Calculated properties

Within DFT-HSE06, a Si dangling bond with three C back bonds near the interface of SiO<sub>2</sub> on 4H-SiC{0001} polar faces (0.8 Å into the 4H-SiC from interface 1, the Si face, (0001), of 4H-SiC against SiO2, total charge 0, reaction: Si• + NH3 → Si-NH2 + H) (remark: one path at one site in one model; an end point may not be fully relaxed; more than one step, with one saddle converged; the path dips below its start; not checked against measurements) is found to have a forward barrier of 2.17 eV.